- clean (110) surface of tungsten, surface W atom (bonded to 10 W, and to Al of the adsorbate; level with the adsorbate-free surface's top heavy atom; one of 2 alike) beside the adsorbed product of the step AlMe2(OiPr) → AlMe(OiPr)* + Me*, coverage 0.88 × 10¹⁴ cm⁻²: RPBE ΔSCF on r²SCAN+rVV10 geometries (remark: its lab check passed, but had no case like this; the product may have lower forms) BE(W 4f7/2) relative to the Fermi edge with single-line experimental calibration 30.98 eV, tungsten 4f7/2 core-electron binding energy shift (ΔCEBE) from the same level in the substrate -0.41 eV
- hydroxylated (0001) surface of α-Al2O3 with a bridging OH density of 15.3 nm⁻², W atom (in F4W; bonded to 4 F, and to 3 O of the surface) of the adsorbed product of the step O-H* + O-WF5* → (O)2WF4* + HF (earlier: WF6 binds at O-H and loses F as HF), coverage 0.73 × 10¹⁴ cm⁻²: HSE06 ΔSCF on r²SCAN+rVV10 geometries (remark: its lab check passed, but had no case like this; its calibration, in a metal, may not carry over; the product may have lower forms; less sure, as electrons probably drifted into a level that the hole pulls down; functionals disagree widely; less sure for a transition metal in a compound) W 4f7/2 binding energy (referenced to the vacuum level of the adsorbate-free surface, calibrated to one measured line) 41.22 eV
- hydroxylated α-cristobalite SiO2(101) (single silanols, 4.9 OH/nm²), W atom (in C5O5W; bonded to 5 C, and to O of the surface) of the adsorbed product of the step W(CO)6 → W(CO)5* + CO, coverage 0.61 × 10¹⁴ cm⁻²: r²SCAN ΔSCF on r²SCAN+rVV10 geometries (remark: its lab check passed, but had no case like this; its calibration, in a metal, may not carry over; the product may have lower forms; less sure for a transition metal in a compound) W 4f7/2 binding energy (referenced to the vacuum level of the adsorbate-free surface, calibrated to one measured line) 37.14 eV
- W(110)–monoclinic HfO2(010)–W(110) junction with O added at an areal density of 5.6 nm⁻², W atom (bonded to 1 H at 1.86 Å and 10 W at 2.66 to 3.23 Å; bonded to the added H; 2.1 Å into the electrode from the electrode's outer plane) at interstitial H (3.3 Å into the electrode from the electrode's outer plane) in a stack: LAK ΔSCF on r²SCAN geometries (remark: atoms' shifts narrowly missed their lab check; one small model of the interface) W 4f7/2 XPS peak position in binding energy (E_F = 0, calibrated to one measured peak) 31.33 eV, W 4f core-level shift relative to the mean binding energy inside the defect-free electrode 0.18 eV
- clean CoSi2(111) surface with Si–Co–Si trilayer termination, W atom (bonded to O and 4 Cl, and to Si and Co of the surface) of intact adsorbed WOCl4, coverage 0.91 × 10¹⁴ cm⁻²: r²SCAN ΔSCF on r²SCAN+rVV10 geometries (remark: its lab check passed, but had no case like this; partly dissociated, with a bond stretched by over 18%; its calibration, in a metal, may not carry over; at best metastable, as a reacted form is lower; less sure for a transition metal in a compound) BE(W 4f7/2) relative to the Fermi edge with single-line experimental calibration 32.41 eV